{"formula": "an O vacancy near the interface of SiO2 on Si0.5Ge0.5(001) strained to Si", "case": "5.6 Å into the amorphous SiO2 from interface 1, at a site bonded to 2 Si", "xc": "TASK", "remark": "one site in one model; shallow levels aren't counted", "q (E_VBM ≤ EF ≤ E_CBM, Si0.5Ge0.5) [e]": 0.00}